* ZrTiAs (space group I4/mmm), (001) surface: r2SCAN meta-GGA E<sub>surf</sub> 1.89 J/m²
* Zr3GaN (space group Cmcm): r2SCAN+rVV10 shear modulus G 99 GPa, Young modulus 246 GPa
* Er2GaAl3 (space group R-3m), (11-23) surface: r2SCAN meta-GGA work function φ 3.70 eV
* Sr<sub>2</sub>SeS (space group R-3m): G0W0 with the Bethe-Salpeter equation (from r2SCAN) (remark: another exciton's) theoretical excitonic binding energy entering the optical bandgap 0.31 eV